DFT results

Q: What does r2SCAN meta-GGA give for YPd2Ge2 (I4/mmm) (+1% uniaxial strain along [100]) (remark: without LO-TO splitting)?
A: The top zone-centre optical mode is 259 cm-1.